Simulation summary

crystal & system & theory & remark & log₁₀ of the net reaction rate per surface site (s⁻¹) at 150 °C, side reactions ignored & log₁₀ of the net reaction rate per surface site (s⁻¹) at 250 °C, side reactions ignored & log₁₀ of the net reaction rate per surface site (s⁻¹) at 350 °C, side reactions ignored & log₁₀ of the net reaction rate per surface site (s⁻¹) at 450 °C, side reactions ignored \\
\hline
SiOCH model surface of methylated a-SiO2 (2.8 Si-CH3/nm², 1.4 OH/nm²) & reaction O-H* + SiCl4 → O-SiCl3* + HCl, at a gas pressure of 10 Pa, in a 1.45 nm² simulation cell & transition-state theory on r²SCAN+rVV10 & this method missed its lab check on sticking probabilities; one patch of a glass that a learned potential made; the slab may have a lower form & -7.3 & -6.0 & -5.0 & -4.4 \\